DFT results

Calculations on a surface Ti atom (bonded to 4 O, and to 2 N of the adsorbate; 1.4 Å below the adsorbate-free surface's top heavy atom) beside the adsorbed product of the step OH* + N2H4 → NHNH2* + H2O on TiO2(001) (anatase, hydroxylated, terminal OH at 4.7 nm⁻²) (θ = 0.78 nm⁻²) with r2SCAN+rVV10 (remark: the real surface's full reconstruction is left out; the product may have lower forms) yield a shortest bond length Ti-O of 1.78 Å, a longest bond length Ti-O of 2.05 Å, a shortest bond length Ti-N (to the adsorbate) of 1.97 Å and a longest bond length Ti-N (to the adsorbate) of 2.14 Å.
Calculations on a Ti atom (in C9H21O3Ti; bonded to 3 O, and to 3 O of the surface) of the adsorbed product of the step O-H* + Ti(OiPr)4 → O-Ti(OiPr)3* + iPrOH on hydroxyl-covered monoclinic HfO2(001) with a bridging OH density of 7.6 × 10¹⁴ cm⁻² (θ = 0.95 nm⁻²) with r2SCAN+rVV10 (remark: the product may have lower forms) yield a shortest bond length Ti-O of 1.82 Å, a longest bond length Ti-O of 1.95 Å, a shortest bond length Ti-O (to the surface) of 1.99 Å, a longest bond length Ti-O (to the surface) of 2.15 Å and a height above the adsorbate-free surface's top heavy atom of 0.9 Å.